We ran r2SCAN on fcc Rh Σ11 (113)[11̄0] symmetric tilt grain boundary containing Si solute (solute on the most highly compressed Rh site, 0.84 nm² of boundary per solute atom) (remark: this method missed its lab check) and found that its ΔE_seg (bulk Rh substitutional reference, negative = exothermic segregation) is -0.01 eV.